Computed values

Calculations on wurtzite Al₀.₇₅Sc₀.₂₅N doped with 8.33% Ga on the cation sites ((0001) film, ε_xx = ε_yy = +2%, single SQS cell (Al₃₂Sc₁₂Ga₄N₄₈), lowest unconstrained switching pathway found, 48 f.u. switched) with DFT-LDA (remark: not checked against measurements) yield a ΔE_sw (switching barrier) of 58.8 meV per formula unit.
Calculations on Pca2_1 ZrO₂:Ce (6.25% of cation sites) with the dopants placed in successive adjacent cation planes perpendicular to the polar phase's c axis (zero stress, Zr₃₀Ce₂O₆₄ supercell, homogeneous switching via Pbcm with O atoms crossing the cation planes) with DFT-LDA (remark: not checked against measurements) yield a ΔE_sw (switching barrier) of 129.3 meV per formula unit, a reaction energy of polarization switching, E_final − E_initial, without dopant rearrangement of -0.1 meV per formula unit and a P_s = ΔP/2 along the c axis of 68.4 μC/cm².